BaMnIrAs2 in I-4m2, (100) surface, 5.9 Å film by DFT-r2SCAN (remark: not the ground state) → electron work function 2.96 eV
Ba2MgO6S in No. 225, (110) surface, 5.5 Å film by DFT-r2SCAN → valence band maximum below the vacuum level 4.86 eV
CdAl4SbP3Se in Pm by DFT-r2SCAN (remark: doubtful) → conduction-band effective mass 0.37 mₑ
Al2MgPt4Y, slab cut parallel to the (11-20) plane, about 9 Å thick (on the ordered crystal's own axes), with Li for the outermost Mg by DFT-HSE06 → electron work function 4.35 eV